First-principles data

Calculations on a platinum substitutional on vanadium (Pt_V) in tetragonal scheelite BiVO₄ (site fraction 1/4) with r²SCAN yield a substitution energy of 10.28 eV.
With LDA, we obtain for a manganese substitutional on ruthenium (Mn_Ru) in C2 Ca1 Rh1 Ru1 (space group I4̄m2) (site fraction 1/5) (remark: doubtful: it includes the strain energy of another functional's geometry) a substitution energy of -0.62 eV.
Calculations on a gallium substitutional on zinc (Ga_Zn) (site 1 of 2) in Mg1 Rh4 Ti1 Zn2 (space group P4/mmm) (site fraction 1/8) with HSE06 yield a substitution energy of -1.25 eV.
With HSE06, we obtain for a chromium substitutional on germanium (Cr_Ge) in chalcopyrite ZnGeAs₂ (site fraction 1/8) (remark: doubtful: it includes the strain energy of another functional's geometry) a substitution energy of 1.18 eV.
Calculations on a gallium substitutional on boron (Ga_B) in B2 Cr1 Ta2 (space group P4/mbm) (site fraction 1/12) with HSE06 yield a substitution energy of 3.19 eV.
Calculations on a silver substitutional on zinc (Ag_Zn) in chalcopyrite ZnGeP₂ (space group I4̄2d) (site fraction 1/10) with MACE-MPA-0 (machine-learned potential) yield a substitution energy of 0.87 eV.
Calculations on a germanium substitutional on oxygen (Ge_O) in Ca1 O1 (site fraction 1/27) with rev-vdW-DF2 (remark: doubtful: it includes the strain energy of another functional's geometry) yield a substitution energy of 10.45 eV.
Calculations on a copper substitutional on silicon (Cu_Si) in Ge1 La2 Ni2 Si1 (space group P4mm) (site fraction 1/4) with r²SCAN-L (remark: doubtful: it includes the strain energy of another functional's geometry) yield a substitution energy of 1.45 eV.
With r²SCAN+D3(BJ)-ATM, we obtain for O substituting for Cl (3-fold site) in Y2NCl3 (space group Pbcn) (1 in 12) a substitution energy of 1.01 eV.
With LDA, we obtain for an arsenic substitutional on phosphorus (As_P) (next to 2 Al and 2 B) in Al3 B2 Ga1 P6 (space group C2) (site fraction 1/18) (remark: doubtful: it includes the strain energy of another functional's geometry) a substitution energy of 0.44 eV.
With r²SCAN+SOC, we obtain for an antimony substitutional on phosphorus (Sb_P) in skutterudite YRu₄P₁₂ (site fraction 1/24) (remark: doubtful: it includes the strain energy of another functional's geometry) a substitution energy of 1.35 eV.
With PBEsol, we obtain for a copper substitutional on zinc (Cu_Zn) in Cd2 Hg1 Te4 Zn1 (space group Amm2) (site fraction 1/4) (remark: doubtful) a substitution energy of 1.01 eV.